Computed values

According to r2SCAN meta-GGA, GeSi3C3Sn in P1 has a lattice constant a of 3.304 Å, a lattice constant b of 5.953 Å and a lattice constant c of 11.74 Å.